Simulation summary

## Ag1 N2 P1 (No. 122)
DD-r²SCANH with spin-orbit coupling results
bandgap difference (lowest direct − fundamental, DD-r2SCANH): 0.77 eV

## MgIr2 (Cmcm)
r²SCAN+rVV10 results
magnetic moment: 0.0 μ_B/atom